Computed values

InSb2S4F in C2/m by rev-vdW-DF2 → electron band mass 0.33 m₀
Sr2SbBr in I41/amd by vdW-DF2 → electron band mass 0.18 m₀
BaSrMg4Ti4O14 in Cm by PBEsol (remark: doubtful) → electron band mass 1.16 m₀
Cs2CuMnI3Cl3 in Fmm2 by PBEsol (remark: doubtful: the gap is so narrow that the bands may be inverted) → electron band mass 0.32 m₀
Ba8S7O in P-3m1 by PBEsol → electron band mass 0.49 m₀
ordered Cs1.5KLi0.5Bi in R-3m by mBEEF → electron band mass 0.17 m₀
Ba6MoWO12 in R-3 by r2SCAN+rVV10 (remark: doubtful) → electron band mass 1.59 m₀
scandium sesquitelluride (Sc2Te3) in R-3c by HISS → electron band mass 0.51 m₀
calcium molybdenum oxide (CaMoO4) in P4/nbm by rSCAN → electron band mass 1.53 m₀
ordered Cd0.2Mg0.4Zn0.4O in C2 by N12 → electron band mass 0.27 m₀
CdAlCl4 in P-1, sheet, layer number N = 1 by rev-vdW-DF2 → electron band mass 1.01 m₀
MgCd3Te3Se in R3m by r2SCAN → electron band mass 0.13 m₀
Ba2Sr2PbGeS8 in Pm by r2SCAN (remark: doubtful) → electron band mass 0.71 m₀
Zn2HfO4 in Pbam by PBEsol → electron band mass 0.30 m₀
ordered Cu2ZnSi0.5Ge0.5S4 in C2 by PBEsol → electron band mass 0.20 m₀
Bi2Sb4Se3Te6 in Cm, sheet, layer number N = 1 by rVV10 → electron band mass 0.10 m₀
MoSSe in Pnnm by HISS+SOC (remark: doubtful) → electron band mass 0.52 m₀
KNa2Au3P2 in R-3m by OFR2 (remark: doubtful) → electron band mass 0.23 m₀
ZrHf2Se6 in P-31m by r2SCAN+D3(BJ) → electron band mass 0.50 m₀
ordered Cs0.5Rb0.5ICl6 in R-3m by AM05 (remark: doubtful) → electron band mass 0.61 m₀
NaTaN2 in I-42d by r2SCAN → electron band mass 0.71 m₀
silver(I) tricyanomethanide (AgC4N3) in Ima2, sheet, 2L by LDA (remark: doubtful) → electron band mass 4.92 m₀
ordered Sr0.5Ca0.5ZrO3 in Pmn21 by PBEsol → electron band mass 0.82 m₀
Cs2Tl3Cl5 in C2/m by PBEsol → electron band mass 0.80 m₀
LiNbIrAl in F-43m by r2SCAN+SOC (remark: doubtful: the gap is so narrow that the bands may be inverted) → electron band mass 0.26 m₀
CsGaBiH in P3m1 by HISS → electron band mass 0.04 m₀
Na2Sb2SeS3 in Pm by TASK (remark: doubtful) → electron band mass 0.33 m₀
SnZnSSe in P3m1 by HSE06 → electron band mass 0.55 m₀
Ba2HfOS3 in Immm by LDA → electron band mass 0.57 m₀
Sc2VAsO8 in I-4m2 by revTPSS → electron band mass 1.89 m₀
SrCa3Se4 in Imma by r2SCAN → electron band mass 0.40 m₀
Tl2CdGeS4 in I-42m by r2SCAN → electron band mass 0.44 m₀